ordered GeTe₀.₇₅Se₀.₂₅ (space group P2/c) | r2SCAN+rVV10 | electron effective mass 0.11 mₑ
TbZn₂PN₄ (space group I4̄2m) | r²SCAN | m_h* (ab plane) 0.72 mₑ | m_h* along c 0.84 mₑ